titanium adatom defect on an unsupported 2H-WS2 monolayer with 2% in-plane biaxial tensile strain
functional: rev-vdW-DF2
most stable charge with Fermi level in mid gap: 0.00 e